We ran TASK on r2SCAN+rVV10 geometries on a shorted metal-ferroelectric-metal structure of Pca2_1 HfO₂(111) with Ru(0001) as top and bottom electrodes (6 cation planes thick, hcp Ru strained to fit the film, abrupt single-domain model, polarization counted from cubic fluorite, with 1/2 O added for each outermost cation at its top interface, at the top electrode) (remark: the same calculation in r2SCAN+rVV10 missed its lab check; includes any change in the interface's bonding) and found that its n-type Schottky barrier for P away from the electrode relative to P toward it is -0.10 eV.

When the aqueous cleavage of the Zr-O bond of Zr(OH)F2-OZr(OH)3 (a cluster model of ZrO2) by HF (3 further explicit waters, etchant at 1 mol/L, a path on which the metal first binds the new group) is calculated with LC-ωPBE-D3(BJ)/SMD//B3LYP-D4 (remark: this method missed its lab check; includes the metal's uptake of water; the metal may hold too few waters; forms with a further bridge, which can be much lower, were left out), the free energy of the pre-reaction complex with respect to the isolated reactants at 25 °C is -82.5 kJ/mol, the free energy of TS1 (Zr–F formation with H transfer) relative to the isolated reactants at 25 °C is -62.8 kJ/mol, the G_rel of the 1st intermediate (intact bond, new metal-bound group other than H2O, T = 25 °C, referenced to separated reactants) is -135.4 kJ/mol, the free energy of the hydrogen-transfer transition state TS2 with respect to the isolated reactants at 25 °C is -89.0 kJ/mol, the ΔG of the second intermediate vs. separated reactants (bond intact, new ligand other than H2O on the metal, 25 °C) is -140.7 kJ/mol and the ΔG(TS3, Zr–O cleavage) vs. separated reactants at 25 °C is -85.7 kJ/mol.

We ran PBEsol on Nd-substituted polar orthorhombic ZrO₂ with Nd on 6.25% of cation sites and 1.56% of the O sites vacant to compensate it ((111) film at -2% biaxial strain, one quasi-random Zr30Nd2O63 cell, uniform polarization reversal with oxygen crossing the cation planes, through Pbcm) (remark: the same calculation in r2SCAN+rVV10 missed its lab check; real films switch at far lower fields) and found that its ideal coercive field from the steepest point of the switching energy profile, forward is 13.1 MV/cm and its intrinsic coercive field for backward switching, from the steepest slope of the energy path is 13.2 MV/cm.

When the Hᵢ–Si_Ga center in wurtzite GaN (P6₃mc) (net spin 1 μB at charge +1 and 0 μB at charge 0) is calculated with HISS (remark: one charge is never the lowest (negative U); the pair isn't bound at some charges; such barriers missed their lab check, and real ones can be far lower), the classical electron-capture energy barrier from the crossing of the configuration-coordinate curves, initial charge +1 is 0.21 eV, the Marcus-theory energy barrier to electron capture, initial charge +1 is 0.19 eV, the hole capture barrier Eb (classical, CCD, initial charge state q = 0) is 0.05 eV and the activation barrier for capture of a hole at charge 0, Marcus model is 0.02 eV.

When the reaction Zr(CH3O)(MeCp)* → Zr(MeCp)* + CH3O* on Al-terminated D023-ZrAl3(110) is calculated with RPBE//rev-vdW-DF2, the forward barrier Ea,fwd, referenced to the adsorbed reactant is 0.74 eV.

When the 13 O atoms (those within 4 Å of the defect) at an O vacancy (charge +2; the missing O was bonded to 1 In and 2 Ga; nearest metals Ga at 2.2 Å, Ga at 2.4 Å, Ga at 2.8 Å, Ga at 2.8 Å and In at 2.9 Å) in amorphous In-Ga-O with In:Ga = 1:5 is calculated with r²SCAN (remark: not checked against measurements; a learned potential made the glass; without the cell's charged background, about 0.2 eV higher per unit of positive charge), the site-averaged initial-state O 1s CLBE shift relative to the same sites without the defect is 0.32 eV.

When a Rh_Al center in ordered Ga₀.₇₅Al₀.₂₅P (P4̄3m) (an ordered alloy) is calculated with r2SCAN with HSE06 band edges (remark: less sure for a partly filled d or f shell; a charge may not be stable), the (−/2−) defect level above the top of the valence band is 2.03 eV and the (−/2−) defect level below the bottom of the conduction band is 0.26 eV.

We ran HSE06 on r2SCAN geometries on a Ga atom (with a share of the trapped electrons; neighbours O at 1.89, 1.90 and 1.91 Å; nearest metal Zn at 2.59 Å; 1.6 Å from the defect) at an O vacancy with one H 2.5 Å away (charge -1; as H on metal; the missing O was bonded to 1 Ga and 3 Zn; the metals nearest to the vacant site are Ga at 1.6 Å, Zn at 1.6 Å, Zn at 1.7 Å, Zn at 2.5 Å and Ga at 3.2 Å) in amorphous Ga-Zn-O with Ga:Zn = 1:5 (remark: such values missed their lab check; a learned potential made the glass; metals trap two of the electrons, and in HSE06 such forms are almost never as stable as charge +1) and found that its ⁷¹Ga quadrupolar coupling constant C_Q is -20.7 MHz and its electric field gradient asymmetry parameter is 0.55.